Formula  Space group  Case  Functional  Remark  Result
CoLiN  Pnma, #62  (100) face  RPBE  -  DFT-RPBE adsorption energy E_ads of H 0.00 eV
Mg3Mo2O9  P2_1/m, #11  -  r2SCAN  -  volumetric mass density 3.28 g/cc; E_hull (compound itself excluded from the hull) 22 meV atom⁻¹; cohesive energy (E_coh) 5.54 eV/atom
HgIn4Te3  P2/c, #13  (121) face  r²SCAN+rVV10  -  surface energy σ 0.34 J m⁻²
O8SnTiZr2  P2, #3  (011) face  r2SCAN  -  surface energy σ 1.46 J m⁻²
NbSiY  P4/nmm, #129  (001) face  r2SCAN  -  work function 2.38 eV
Ga2Mg2O9Ti2  P-3c1, #165  spin polarization neglected  HSE06  -  theoretical bandgap energy 4.48 eV
Hf2OsRu  Fm-3m, #225  -  r²SCAN+rVV10  -  shear modulus 123 GPa; modulus of elasticity 312 GPa
Na2O3P  C2/m, #12  -  r2SCAN  -  atomic volume 12.9 Å^3/atom
Sc4O  Cmce  (041) surface  RPBE  -  DFT-RPBE adsorption energy E_ads of N -3.28 eV
C2Ta2Zr  Immm, #71  (010) face  r2SCAN  on (010), next to Ta  energy barrier for H2 dissociation from the molecularly adsorbed state (r²SCAN) 0.12 eV; r2SCAN dissociative adsorption energy of H2 (adjacent fragments) -2.35 eV; r2SCAN transition-state energy for H2 dissociation -0.10 eV
Bi2LaLi  P4/nmm, #129  -  r²SCAN+rVV10  -  B0 45 GPa
Co4GeMn3  I4/mmm, #139  transition: Curie  r²SCAN linear response  -  mean-field Curie temperature from linear-response theory 1100 K; Weiss constant θ from linear-response Jij 986 K; linear-response magnon bandwidth W 526 meV; spin-wave stiffness D from linear response 483 meV Å²
Mg2In2S5  P-3m1  -  r²SCAN+rVV10  -  net spin moment 0.00 μ_B/atom
N3Y2Zr2  Cm, #8  -  r2SCAN  -  atomic volume 15.3 Å^3/atom
CdInSbTe  R3m  -  r²SCAN+rVV10  -  flatness of the Wulff polyhedron 1; Wulff-shape surface energy Σγ_hkl A_hkl/ΣA_hkl 0.47 J m⁻²
As16Be8Ge7W  I-4, #82  -  r2SCAN  -  formation energy -0.16 eV/atom
BaIn4Pt4  P4_2/nmc, #137  -  r2SCAN  -  theoretical bandgap energy 0.00 eV
otavite (CdCO3)  R-3c  -  an optimally tuned hybrid (PBE-based)  -  tuned fraction of short-range exact exchange 31.7 %; position variance ⟨r²⟩ − ⟨r⟩² of the tuning Wannier function 2.31 Å²
GeO4Si  P3_121, #152  B atom occupying a Si lattice site  r²SCAN, against HSE06's band edges  -  acceptor level above the VBM 2.66 eV; depth ΔE of the deepest defect level from the closer of Ec and Ev 2.66 eV
Ca2Ni16Ga  R3m  (01-12) surface  r2SCAN  -  surface energy σ 1.89 J m⁻²
Ag3O7P2  Imma, #74  -  r2SCAN  -  net spin moment 0.00 μ_B/atom
PtPS  Pbcn  -  HSE06+D3  -  net spin moment 0.00 μ_B/atom
Nb2Pt  P4_2/mnm, #136  -  r2SCAN  -  formation energy -0.54 eV/atom
orthorhombic CKNS  -  -  the study of doping limits (r²SCAN, against HSE06's band edges)  -  upper limit of the Fermi level under n-type doping, measured down from the CBM 1.79 eV; p-type Fermi level limit above Ev 1.54 eV; larger of the n-type and p-type doping limits 1.79 eV